First-principles data

crystal  symmetry  theory  result  experimental value
strontium metavanadate (SrV2O6)  No. 62  HSE  theoretical energy band gap 4.50 eV  -
zinc-blende InAs  F-43m  r²SCAN  formation energy per atom -0.39 eV/atom  formation enthalpy -58.6 kJ/mol (298 K)